First-principles data

Task: estimate the vdW-DF2 result for Lu$_{6}$In$_{3}$PN$_{2}$ [C2/m] (remark: doubtful: it includes the strain energy of another functional's geometry).
Answer: formation enthalpy -0.89 eV/atom

Task: estimate the PET-OMat-S (machine-learned potential) result for WHfSi$_{2}$ [P2$_{1}$/m].
Answer: formation enthalpy -0.38 eV/atom

Task: estimate the TASK result for PdSiS$_{3}$ [C2/m].
Answer: calculated band gap 1.55 eV

Task: estimate the r²SCAN result for Al5NP3As [R3m].
Answer: calculated density 2.793 g cm⁻³, average nearest-neighbour interatomic distance 2.234 Å, cell parameter a 3.758 Å and average distance from the Al site to its first coordination shell 2.295 Å

Q: What does PBEsol give for ordered Ga$_{0.25}$Al$_{0.75}$As$_{0.5}$Sb$_{0.5}$ [P$\bar{4}$m2]?
A: The aggregate shear-wave velocity V$_{S}$ is 2.783 km s⁻¹ and the elastic-constant Debye temperature T$_{D}$ is 311.9 K.

Q: What does TPSS give for ordered Mg$_{0.5}$Cd$_{0.5}$Te [P$\bar{4}$m2] (remark: doubtful: it includes the strain energy of another functional's geometry)?
A: The mixing energy relative to CdTe and MgTe in the F$\bar{4}$3m structure is 2.234 meV per atom.

Task: estimate the BEEF-vdW result for Ba$_{3}$PtO$_{4}$ [I4/mmm] ((001)-plane biaxial strain: +0.5%).
Answer: E$_{strain}$ 0.676 meV per atom and mean biaxial stress (tension positive) 1.336 GPa

Task: estimate the r²SCAN result for Sr$_{2}$CuAl [R3m] (cell parameters taken from Sr$_{2}$PtAl).
Answer: min. optical phonon freq. at Γ (imag. as negative) 67.67 cm⁻¹

Q: What does r²SCAN give for ordered Mg$_{0.5}$Zn$_{0.5}$S$_{0.5}$Se$_{0.5}$ [R3m] ((10$\bar{1}$0)-plane biaxial strain: -0.8%)?
A: The calculated band gap is 2.54 eV.

Task: estimate the r²SCAN result for Sc$_{2}$CdIn [Fm$\bar{3}$m].
Answer: calculated density 5.973 g cm⁻³, average nearest-neighbour interatomic distance 3.059 Å, cell parameter a 7.065 Å and average distance from the Cd site to its 8 nearest neighbors 3.059 Å

Q: What does HSE06 give for InGaB2N4 [I-42m] (at 3 GPa)?
A: The calculated direct band gap is 3.367 eV.

Task: estimate the PET-MAD-S 1.6 (machine-learned potential) result for Y3PdAg2 [P4/mmm] (at 1.5 GPa).
Answer: min. optical phonon freq. at Γ (imag. as negative) 57.54 cm⁻¹

Task: estimate the r²SCAN result for InYO$_{2}$ [P6$_{3}$/mmc] (cell parameters taken from InBiO$_{2}$).
Answer: average nearest-neighbour interatomic distance 2.263 Å and average distance from the Y site to its 2 nearest neighbors 2.312 Å

Task: estimate the LDA result for Pb6SSe5 [C2/m].
Answer: mean atomic volume 27.3 Å³/atom

Task: estimate the MACE-MPA-0 (machine-learned potential) result for ZrGa2 [P6/mmm] (+3% shear strain between [0001] and [11-20]).
Answer: E$_{strain}$ 5.211 meV per atom and tangential stress 3.166 GPa

Q: What does r²SCAN give for CoAuCu [P3m1] ((11$\bar{2}$0)-plane biaxial strain: +3%)?
A: The mean atomic volume is 14.3 Å³/atom.